Calculated properties

| Formula | Symmetry | System | Theory | Shortest Gd–C separation, defect charge -1 [Å] | Gd off-site displacement, q = -1 [Å] |
|---|---|---|---|---|---|
| cubic diamond (C) | - | substitutional Gd atom (Gd$_\text{C}$) | HSE06 | 1.97 | 0.09 |
| 4H-SiC | P6$_{3}$mc, No. 186 | C-site Gd (Gd$_\text{C}$), on the 2a site with 4 Si neighbours at a mean 1.89 Å | r2SCAN | 2.43 | 0.93 |